Simulation summary

formula; symmetry; theory; formation enthalpy [eV/atom]
CoGeSn; F-43m, No. 216; LDA; -0.16
PtSn4; Ccce, No. 68; r2SCAN; -0.22
Cu2GaAl3; P-4m2; HSE06; -0.15
RbBiSeTe; R3m; PBEsol; -0.69
AsScSe3; P21/m, No. 11; PBEsol; -0.89
LaWO4; Cmmm; HSE06; -2.48
ScMo2B6; P6/mmm; r2SCAN; -0.59
Si3As4; P63/m; HSE06; 0.18